{"formula": "low-density a-InGaZnO4 model with ρ = 5.24 g·cm⁻³", "case": "Ga atom (bonded to 4 O; 3.26 Å from the defect) at an O vacancy holding one H (charge +1; as H on metal; the missing O was bonded to 2 In and 1 Ga; nearest metals Ga at 1.8 Å, In at 2.3 Å, In at 2.4 Å, Ga at 3.3 Å and In at 3.4 Å)", "xc": "r²SCAN", "remark": "not checked against measurements; a learned potential made the glass; without the cell's charged background, about 0.2 eV higher per unit of positive charge; with the core hole its sign may differ", "ΔE_B(Ga 1s, initial state) with respect to the pristine-film Ga average [eV]": 0.07, "Ga 1s binding energy shift in the initial-state approximation, relative to the same atom without the defect [eV]": 0.16}